DFT results

According to r2SCAN on HSE06 geometries, N on O's site next to Ta on Hf's site in monoclinic HfO2 [P21/c] (charge -1, spin 1/2, on the O site with 4 Hf at a mean 2.20 Å, about C1 symmetry, nucleus: Hf with 6 O at 2.05 to 2.26 Å and 1 N at 2.12 Å, 3.34 Å from the atom with the most spin) (remark: hardly checked against measurements for such a metal; the isotropic part lacks core polarization) has an isotropic ¹⁷⁷Hf hyperfine coupling a of 15.8 MHz and an axial ¹⁷⁷Hf hyperfine coupling b (A∥ = a + 2b) of -0.27 MHz.